DFT results

At the ωB97X-D3(BJ) level, the prereaction complex for the ligand exchange WH₂(O)Cl₂(g) + BH₃(g) → WH₃(O)Cl(g) + BH₂Cl(g) (total electron spin 0) shows a B-Cl distance (bond that the reaction forms) of 3.38 Å and a B-Cl Mayer bond order (bond that the reaction forms) of 0.00.

According to ωB97M-V//ωB97X-D3(BJ), the gas-phase dissociation AlCl2(iPr-amd)⁻ → AlCl2⁻ + iPr-amd (iPr-amd: N,N'-diisopropylacetamidinato) (remark: not checked against measurements; the ion is at best metastable; a dipole-bound anion wouldn't show in this basis) has a dissociation energy at 0 K of 3.03 eV.

According to DFT-HSE06, F on O's site next to Y on Hf's site in HfO2 (space group Pca21) (in its lowest form at each charge) (remark: not checked against measurements) has a relaxation volume (charge -2, Fermi level at the valence band top) of 11.1 Å³, a relaxation volume (charge -2, Fermi level at the conduction band bottom) of 8.3 Å³, a slope of the formation energy with tensile biaxial strain in the (001) plane (charge -2, Fermi level at the valence band top) of -112 meV/% and a slope of the formation energy with tensile strain under uniaxial stress along [100] (charge -2, Fermi level at the valence band top) of -3 meV/%.

At the ωB97M-V//ωB97X-D3(BJ) level, the gas-phase dissociation MnCp(CO)(NH3) → MnCp(CO) + NH3 (remark: not checked against measurements; a ground state's spin is unsure) shows a bond dissociation energy at 0 K of 0.53 eV.